BaCuSb (P63/mmc)
functional: r2SCAN+rVV10
pressure derivative of the highest mode frequency: 6.9 cm-1/GPa
Grüneisen parameter γ_i of the highest-wavenumber mode: 2.10
minimum mode Grüneisen parameter for frequencies at or above 50 cm-1: 0.3
bulk modulus: 51 GPa

orthorhombic Ni2SiO4 (Pnma, #62)
functional: r2SCAN+U
pressure derivative of the highest mode frequency: 4.9 cm-1/GPa
Grüneisen parameter γ_i of the highest-wavenumber mode: 0.81
minimum mode Grüneisen parameter for frequencies at or above 50 cm-1: 0.2
bulk modulus: 160 GPa
measured: bulk modulus 165 GPa (olivine, single crystal, 298 K, adiabatic)